Simulation summary

With DFT-LDA, we obtain for a two-dimensional (2D) nanosheet of ScPd5I2 (space group I4/mmm, tetragonal) (2 layers) a cleavage energy of 0.34 J/m². Calculations on the (100) surface of C54 titanium digermanide (space group Fddd, orthorhombic) (3.7 Å film) with DFT-LDA yield a density of states within about 0.2 eV of the Fermi energy of 0.814 states/eV per atom. Calculations on MnP-type nickel germanide with GGA-PBE yield an enthalpy of formation of -0.31 eV/atom. With GGA-PBEsol, we obtain for the (110) surface of PdZnAl (space group F-43m) (6.2 Å film) an electron work function of 4.29 eV. Calculations on a neutral Sc-on-Y antisite (site 2 of 2) in Y2Sc2InN5 (space group R3m) (30-atom cell, from the pure elements) with GGA-PBEsol yield a formation enthalpy of -0.34 eV. With PET-OMat-S (machine-learned potential), we obtain for Li4Zn4As3P (space group P-43m, cubic) a VRH shear modulus G of 49.78 GPa, a Young's modulus E in the Hill approximation of 118.9 GPa, a maximum phonon frequency at Γ (simulation cell) of 372.6 1/cm, an E_mix (ref. LiZnP and LiZnAs, both F-43m) of 3.432 meV/atom, a ν (Hill average) of 0.194 and a longitudinal wave velocity of the polycrystalline aggregate of 5.473 km s⁻¹. Calculations on Sn replacing Pb in Li4Au2GaPb (space group R3m, rhombohedral) (1 in 4) with GGA-PBE yield a substitution energy E_sub of -0.49 eV. Calculations on the (11-20) surface of InAl2N3 (space group P3m1, trigonal) (8.1 Å film) with PBE+D3 yield a computed direct band gap of 1.091 eV. Calculations on Ru2Al3 (space group I4/mmm) with SCAN yield a density of states within about 0.4 eV of the Fermi energy of 0.274 states/eV per atom. Calculations on SiGeO4 (space group C2221, orthorhombic) with MACE-MPA-0 (machine-learned potential) yield a bulk modulus of 17 GPa. Calculations on a neutral vacant Si site (site 2 of 2) in GeSi3O8 (space group C2, monoclinic) (24-atom cell) with GGA-PBEsol yield a total spin magnetic moment of the cell of 4 μB and a highest spin magnetic moment among all atomic sites of 0.761 μB. Calculations on In2AlP2As (space group P3m1) with HSE06@PBE yield a computed direct band gap of 1.131 eV.